First-principles data

## TiReMoS3Se3 (Cm)
PET-OMAD-S (machine-learned potential) results
remark: doubtful: it includes the strain energy of another functional's geometry
ΔE_mix vs. Cm TiMo₂S₃Se₃ and Cm TiRe₂S₃Se₃: -21.41 meV atom⁻¹